First-principles data

Q: What does vdW-DF-cx give for a $\mathrm{V_{Ge}}^{0}$ center (site 2 of 3) in Ge7 Ir5 (I4mm, tetragonal) (36-atom supercell, Ge-rich conditions) (remark: doubtful: it includes the strain energy of another functional's geometry)?
A: The E$_{f}$ is 2.33 eV.

Task: estimate the r²SCAN result for a $\mathrm{V_{Rb}}^{0}$ center (6-fold site) in Br6 Pb1 Rb4 (R$\bar{3}$c, rhombohedral) (44-atom supercell, referenced to the pure elements).
Answer: E$_{f}$ 4.43 eV

Task: estimate the r2SCAN+SOC result for a $\mathrm{V_{Ti}}^{0}$ center in Ti2 W1 (P$\bar{3}$m1, trigonal) (27-atom supercell, Ti-rich conditions).
Answer: E$_{f}$ 2.85 eV

Q: What does mBEEF give for a $\mathrm{H_{i}}^{0}$ center in Hf6 N7 Ti1 (R$\bar{3}$, rhombohedral) (28-atom supercell, referenced to the pure elements) (remark: doubtful: it includes the strain energy of another functional's geometry)?
A: The E$_{f}$ is 1.59 eV.

Task: estimate the LDA result for a $\mathrm{V_{Cu}}^{0}$ center in Cu1 Sc1 Sr1 Te3 (Cmcm, orthorhombic) (36-atom supercell, referenced to the pure elements) (remark: doubtful: it includes the strain energy of another functional's geometry).
Answer: E$_{f}$ 0.39 eV

Task: estimate the GGA-PBEsol result for a $\mathrm{Se_{Sn}}^{0}$ center in In2 Se4 Sn1 Y1 (P2/m, monoclinic) (32-atom supercell, referenced to the pure elements) (remark: doubtful: the cell's symmetry or starting geometry may have kept it from a lower structure).
Answer: E$_{f}$ 1.29 eV

Q: What does HSE give for a $\mathrm{Ag_{i}}^{0}$ center in Ag4 As3 Ba2 Bi1 (P$\bar{4}$m2, tetragonal) (30-atom supercell, referenced to the pure elements) (remark: doubtful: it includes the strain energy of another functional's geometry)?
A: The E$_{f}$ is 1.27 eV.

Q: What does r2SCAN+D3(BJ) give for a $\mathrm{V_{Pt}}^{0}$ center (next to 3 Se and 3 Te) in Pt3 S2 Se3 Te1 (P3m1, trigonal) (36-atom supercell, referenced to the pure elements)?
A: The E$_{f}$ is 2.60 eV.

Task: estimate the mBEEF result for a neutral Al vacancy in Cu2InAlO4 (Pmma) (32-atom cell, from the pure elements) (remark: doubtful: it includes the strain energy of another functional's geometry).
Answer: E$_{f}$ 9.67 eV

Task: estimate the LDA result for a $\mathrm{V_{Tl}}^{0}$ center in F5 Rb4 Tl1 (I4, tetragonal) (40-atom supercell, referenced to the pure elements) (remark: doubtful: it includes the strain energy of another functional's geometry).
Answer: E$_{f}$ 1.94 eV

Task: estimate the GGA-PBEsol result for a $\mathrm{V_{Cl}}^{0}$ center in Cl2 Co1 O2 Sr2 (I4/mmm, tetragonal) (35-atom supercell, referenced to the pure elements).
Answer: E$_{f}$ 3.19 eV

Q: What does GGA-PBEsol give for a $\mathrm{N_{i}}^{0}$ center in In5 Mg1 Se8 (I$\bar{4}$m2, tetragonal) (28-atom supercell, referenced to the pure elements) (remark: doubtful: it relaxed to a cell whose proportions differ from the given one's by over 8%)?
A: The E$_{f}$ is 2.06 eV.

Q: What does HSE give for a neutral Si-on-Ru antisite in Zr3MoRu2Si3 (Cm) (27-atom cell, from the pure elements) (remark: doubtful: it includes the strain energy of another functional's geometry)?
A: The E$_{f}$ is 1.83 eV.

Q: What does PET-OMat-S (machine-learned potential) give for a $\mathrm{V_{Ge}}^{0}$ center (next to 3 Si and 1 Sn) in Ge3 Si2 Sn1 (P2$_{1}$, monoclinic) (24-atom supercell, referenced to the pure elements)?
A: The E$_{f}$ is 1.83 eV.

Q: What does GGA-PBEsol give for a $\mathrm{V_{Cr}}^{0}$ center in Al5 Co1 Cr1 (P4/mmm, tetragonal) (28-atom supercell, referenced to the pure elements)?
A: The E$_{f}$ is 0.15 eV.

Q: What does rVV10 give for a $\mathrm{O_{i}}^{0}$ center in Se2 Te1 (C2, monoclinic) (24-atom supercell, Te-rich conditions)?
A: The E$_{f}$ is -0.31 eV.